Within r²SCAN+rVV10, Na2Ge2Se5 [Pna2_1] is found to have a Bader volume averaged over Na sites of 10.3 Å3, a Bader volume averaged over Ge sites of 15.6 Å3 and a Bader volume averaged over Se sites of 37.0 Å3. SrCa14Y [Amm2] was studied in r²SCAN, where its Bader volume averaged over Sr sites equals 31.7 Å3, its Bader volume averaged over Ca sites equals 36.9 Å3 and its Bader volume averaged over Y sites equals 108.8 Å3. LaMnNiP2 [I-4m2] was studied in r²SCAN, where its Bader volume averaged over La sites equals 21.3 Å3, its Bader volume averaged over Mn sites equals 11.1 Å3, its Bader volume averaged over Ni sites equals 12.6 Å3 and its Bader volume averaged over P sites equals 20.5 Å3. Within r²SCAN, Al2Te2O7 [C2/c] is found to have a Bader volume averaged over Al sites of 3.5 Å3, a Bader volume averaged over Te sites of 18.1 Å3 and a Bader volume averaged over O sites of 16.2 Å3. CaNi4Sn12 [Im-3] was studied in r²SCAN, where its Bader volume averaged over Ca sites equals 15.4 Å3, its Bader volume averaged over Ni sites equals 15.6 Å3 and its Bader volume averaged over Sn sites equals 25.8 Å3. C16H11F3O [P-1] was studied in r²SCAN+rVV10, where its Bader volume averaged over C sites equals 10.2 Å3, its Bader volume averaged over H sites equals 6.1 Å3, its Bader volume averaged over O sites equals 18.3 Å3 and its Bader volume averaged over F sites equals 15.3 Å3. Sr2BeO3 [Cmce] was studied in r²SCAN, where its Bader volume averaged over Sr sites equals 16.2 Å3, its Bader volume averaged over Be sites equals 1.4 Å3 and its Bader volume averaged over O sites equals 15.2 Å3. Within r²SCAN, VPt6Au [P4/mmm] is found to have a Bader volume averaged over V sites of 8.8 Å3, a Bader volume averaged over Pt sites of 16.2 Å3 and a Bader volume averaged over Au sites of 15.9 Å3. K4AgCl6 [P4/mnc] was studied in r²SCAN+rVV10, where its Bader volume averaged over K sites equals 20.3 Å3, its Bader volume averaged over Ag sites equals 16.9 Å3 and its Bader volume averaged over Cl sites equals 32.2 Å3. ZrNiGe [P2_1/m] was studied in r²SCAN, where its Bader volume averaged over Zr sites equals 14.0 Å3, its Bader volume averaged over Ni sites equals 13.9 Å3 and its Bader volume averaged over Ge sites equals 18.6 Å3. Sr2Pt2In [Immm] was studied in r²SCAN, where its Bader volume averaged over Sr sites equals 19.5 Å3, its Bader volume averaged over Pt sites equals 30.3 Å3 and its Bader volume averaged over In sites equals 26.4 Å3. CrCo2Ir [Ama2] was studied in r²SCAN, where its Bader volume averaged over Cr sites equals 9.6 Å3, its Bader volume averaged over Co sites equals 11.2 Å3 and its Bader volume averaged over Ir sites equals 17.0 Å3. Y4AlS3 [Cmmm] was studied in r²SCAN, where its Bader volume averaged over Y sites equals 16.2 Å3, its Bader volume averaged over Al sites equals 32.8 Å3 and its Bader volume averaged over S sites equals 28.0 Å3. Eu7Cl2F12 [P-6] was studied in r²SCAN, where its Bader volume averaged over Eu sites equals 17.6 Å3, its Bader volume averaged over Cl sites equals 26.9 Å3 and its Bader volume averaged over F sites equals 13.2 Å3. RbWSbO6 [Ima2] was studied in r²SCAN, where its Bader volume averaged over Rb sites equals 28.8 Å3, its Bader volume averaged over W sites equals 8.7 Å3, its Bader volume averaged over Sb sites equals 8.7 Å3 and its Bader volume averaged over O sites equals 14.9 Å3. Within r²SCAN+U, FePO4 [P6422] is found to have a Bader volume averaged over Fe sites of 10.0 Å3, a Bader volume averaged over P sites of 2.8 Å3 and a Bader volume averaged over O sites of 19.7 Å3. TaNb6Pd [I4/mmm] was studied in r²SCAN, where its Bader volume averaged over Ta sites equals 18.7 Å3, its Bader volume averaged over Nb sites equals 17.0 Å3 and its Bader volume averaged over Pd sites equals 20.1 Å3. Within r²SCAN+rVV10, C15H12N2OS [P-1] is found to have a Bader volume averaged over C sites of 10.1 Å3, a Bader volume averaged over H sites of 6.0 Å3, a Bader volume averaged over O sites of 16.8 Å3, a Bader volume averaged over N sites of 11.7 Å3 and a Bader volume averaged over S sites of 29.4 Å3. Sr3Pt2Sn4 [C2/m] was studied in r²SCAN, where its Bader volume averaged over Sr sites equals 20.4 Å3, its Bader volume averaged over Pt sites equals 30.9 Å3 and its Bader volume averaged over Sn sites equals 31.8 Å3. Mg2IrZn2 [C2/c] was studied in r²SCAN, where its Bader volume averaged over Mg sites equals 5.9 Å3, its Bader volume averaged over Ir sites equals 30.7 Å3 and its Bader volume averaged over Zn sites equals 17.6 Å3. Within r²SCAN+rVV10, C10H20O4 [P-1] is found to have a Bader volume averaged over C sites of 7.4 Å3, a Bader volume averaged over H sites of 6.3 Å3 and a Bader volume averaged over O sites of 14.1 Å3. Within r²SCAN, Mg3In6Sn2 [P1] is found to have a Bader volume averaged over Mg sites of 8.2 Å3, a Bader volume averaged over In sites of 31.2 Å3 and a Bader volume averaged over Sn sites of 33.0 Å3. Sc2Mo3O12 (scandium(III) molybdate) [Pbcn] was studied in r²SCAN, where its Bader volume averaged over Sc sites equals 8.4 Å3, its Bader volume averaged over Mo sites equals 11.5 Å3 and its Bader volume averaged over O sites equals 18.7 Å3. Ti3NiAl2O [Fd-3m] was studied in r²SCAN, where its Bader volume averaged over Ti sites equals 11.2 Å3, its Bader volume averaged over Ni sites equals 23.8 Å3, its Bader volume averaged over Al sites equals 11.6 Å3 and its Bader volume averaged over O sites equals 10.0 Å3. Within r²SCAN+rVV10, Ba2TbInSe5 [Cmc21] is found to have a Bader volume averaged over Ba sites of 26.9 Å3, a Bader volume averaged over Tb sites of 17.2 Å3, a Bader volume averaged over In sites of 20.0 Å3 and a Bader volume averaged over Se sites of 35.3 Å3. MgAg4Zn2 [I4/mmm] was studied in r²SCAN, where its Bader volume averaged over Mg sites equals 7.4 Å3, its Bader volume averaged over Ag sites equals 21.4 Å3 and its Bader volume averaged over Zn sites equals 14.0 Å3. YSc2Mg [P4mm] was studied in r²SCAN, where its Bader volume averaged over Y sites equals 25.3 Å3, its Bader volume averaged over Sc sites equals 23.4 Å3 and its Bader volume averaged over Mg sites equals 29.0 Å3. Within r²SCAN, Sr2CaAl [P4/mmm] is found to have a Bader volume averaged over Sr sites of 26.1 Å3, a Bader volume averaged over Ca sites of 55.2 Å3 and a Bader volume averaged over Al sites of 52.2 Å3. Mn5SiP2 [Immm] was studied in r²SCAN, where its Bader volume averaged over Mn sites equals 11.2 Å3, its Bader volume averaged over Si sites equals 17.7 Å3 and its Bader volume averaged over P sites equals 17.5 Å3. Within r²SCAN, Ba3Ga4Sn7 [C2/m] is found to have a Bader volume averaged over Ba sites of 27.8 Å3, a Bader volume averaged over Ga sites of 23.7 Å3 and a Bader volume averaged over Sn sites of 31.4 Å3. Ca4Ag3Au [P4/mmm] was studied in r²SCAN, where its Bader volume averaged over Ca sites equals 14.8 Å3, its Bader volume averaged over Ag sites equals 34.4 Å3 and its Bader volume averaged over Au sites equals 34.8 Å3. AlZr6N4 [Cmcm] was studied in r²SCAN, where its Bader volume averaged over Al sites equals 23.3 Å3, its Bader volume averaged over Zr sites equals 14.0 Å3 and its Bader volume averaged over N sites equals 12.8 Å3.